Simulation summary

The (010) surface plane of silver metaniobate (AgNbO3) (space group No. 26) was studied in r2SCAN meta-GGA, where its surface energy γ equals 0.8 J/m2.

Within r2SCAN meta-GGA, the (001) surface plane of ZnInAlO4 (space group No. 10) is found to have a surface energy γ of 0.6 J/m2.

Within r2SCAN meta-GGA, the (001) surface plane of Mn5Sc2S8 (space group No. 119) (remark: may be polar) is found to have a surface energy γ of 1.4 J/m2.

The (10-12) surface of Re2GeSi (space group P-6m2) was studied in r2SCAN meta-GGA, where its surface energy γ equals 2.2 J/m2.

The (100) surface of NbCoPb (space group F-43m) (no spin) was studied in r2SCAN meta-GGA (remark: may be polar), where its surface energy γ equals 2.2 J/m2.

Within r2SCAN meta-GGA, the (001) surface plane of silicon dicarbide (SiC2) (space group No. 96) (remark: may be polar) is found to have a surface energy γ of 1.4 J/m2.

The (010) surface of AgGaSi2P4 (space group Pc) was studied in r²SCAN+rVV10, where its surface energy γ equals 0.9 J/m2.

The (11-22) surface of Sc2ReTc3 (space group P63/mmc) was studied in r2SCAN meta-GGA, where its surface energy γ equals 2.5 J/m2.

Within r2SCAN meta-GGA, the (310) surface plane of Zn11Pb (space group No. 141) is found to have a surface energy γ of 0.8 J/m2.

Within GGA-PBEsol, the (331) surface plane of W2ReTc (space group No. 225) is found to have a surface energy γ of 3.3 J/m2.

The (111) surface plane of LuPtSn (space group No. 216) was studied in r2SCAN meta-GGA, where its surface energy γ equals 1.2 J/m2.

The (132) surface plane of K3Cu5Se5 (space group No. 20) was studied in r²SCAN+rVV10, where its surface energy γ equals 0.3 J/m2.

The (100) surface plane of La4Ir6O19 (space group No. 197) was studied in r2SCAN meta-GGA, where its surface energy γ equals 1.4 J/m2.

The (10-1) surface plane of beta-ruthenium tetraphosphide was studied in r2SCAN meta-GGA, where its surface energy γ equals 1.5 J/m2.

Within r2SCAN meta-GGA, the (0001) surface plane of Al3SiCN3 (space group No. 156) (remark: may be polar) is found to have a surface energy γ of 3.5 J/m2.

The (013) surface plane of BaAg8 (space group No. 44) was studied in GGA-PBEsol, where its surface energy γ equals 0.8 J/m2.

The (100) surface plane of CuBe (space group No. 198) was studied in r2SCAN meta-GGA, where its surface energy γ equals 1.8 J/m2.

Within r2SCAN meta-GGA, the (110) surface plane of tetragonal thallium indium selenide (space group No. 140) is found to have a surface energy γ of 0.2 J/m2.

The (10-11) surface plane of PbAs2O6 (space group No. 162) was studied in r2SCAN meta-GGA, where its surface energy γ equals 0.6 J/m2.

Within r2SCAN meta-GGA, the (0001) surface plane of Sc4Zr2Tc3Al3 (space group No. 164) is found to have a surface energy γ of 1.8 J/m2.

The (01-11) surface plane of bismuth pyrotitanate (Bi2Ti2O7) (space group No. 144) was studied in r2SCAN meta-GGA, where its surface energy γ equals 0.8 J/m2.

The (001) surface of (C2H6)(CH4)(HCl)2(PCl2F) (space group P1) was studied in r²SCAN+rVV10 (remark: perhaps lowered by a distortion), where its surface energy γ equals 0.1 J/m2.

The (201) surface plane of Li3LaTi2Nb2O12 (space group No. 201) was studied in r2SCAN meta-GGA (remark: perhaps lowered by a distortion), where its surface energy γ equals 1.3 J/m2.

The (301) surface plane of ordered Sb2Te0.5Se2.5 (space group No. 11) was studied in r²SCAN+rVV10, where its surface energy γ equals 0.3 J/m2.